Calculated properties

hexagonal ordered CaHgSi0.5Ge0.5 (P-6m2) / PET-OMAD-S (machine-learned potential) / modulus of rigidity (Hill average): 31.82 GPa / polycrystalline Young's modulus (Hill): 79.05 GPa / elastic modulus C11: 132.9 GPa / elastic modulus C12: 45.71 GPa / elastic modulus C13: 29.68 GPa / elastic modulus C33: 48.33 GPa
tetragonal ordered In0.4Ga0.2Al0.4As (I-4m2) / r2SCAN / electron effective mass m*: 0.07 m0
monoclinic ordered In0.2Ga0.4Al0.4P (Cm) / HSE06 / calculated energy band gap: 2.18 eV
Al4Te3SeAt4 (P1) / r2SCAN+D3(BJ) / calculated energy band gap: 1.54 eV